We ran r²SCAN+rVV10 on the reaction N-H* + SiHMe(OEt)2 → N-SiHMe(OEt)* + EtOH (first ligand exchange) on β-Si3N4(0001) with NH2 at 6.0 × 10¹⁴ cm⁻² and NH at 6.0 × 10¹⁴ cm⁻² (computational cell spanning 1.50 nm^2) and found that its highest occupied level of the slab relative to the vacuum level after the reaction and removal of any gaseous product is -4.26 eV, its vacuum-aligned lowest empty level of the slab after reaction and purge of any gaseous product is -0.47 eV and its change in outward dipole moment per cell from the pre-reaction to the post-reaction surface (any gaseous product removed) is -0.01 e Å. When the reaction Sn-O-H* + Sn(NMe2)4 → Sn-O-Sn(NMe2)3* + HNMe2 (next cycle's ligand exchange; following O-H* + SnCl4 → O-SnCl3* + HCl and then O-SnCl3* + H2O → O-SnCl2(OH)* + HCl and then O-SnCl2(OH)* + H2O → O-SnCl(OH)2* + HCl and then O-SnCl(OH)2* + H2O → O-Sn(OH)3* + HCl; the grafted Sn is bonded to one O and one OH of the surface) on hydroxylated α-cristobalite SiO2(101) (single silanols, 4.9 OH/nm²) (computational cell spanning 1.63 nm^2) is calculated with r²SCAN+rVV10 (remark: the starting surface has a lower form), the highest occupied level of the slab relative to the vacuum level after the reaction and removal of any gaseous product is -4.68 eV, the vacuum-aligned lowest empty level of the slab after reaction and purge of any gaseous product is -1.85 eV and the change in outward dipole moment per cell from the pre-reaction to the post-reaction surface (any gaseous product removed) is 0.70 e Å.